DFT results

Task: estimate the LDA result for Cr3Si-type Nb3Sb (biaxially strained by -3.6% in the (001) plane, cell otherwise fixed).
Answer: lowest optical phonon at the zone centre (negative if imaginary) 124.6 cm⁻¹